Calculated properties

## Fe3Ga2Hf3Si (P-62m)
DFT-r2SCAN results
largest atomic moment: 2.20 μB
magnetisation: 0.00 T
size of the spin polarisation at Fermi level: 0.00 %
lead of parallel spins over the best other order: -44 meV per magnetic atom

## CuF8Ni (C2/c)
DFT-r2SCAN results
largest atomic moment: 1.17 μB
lead of parallel spins over the best other order: -14 meV per magnetic atom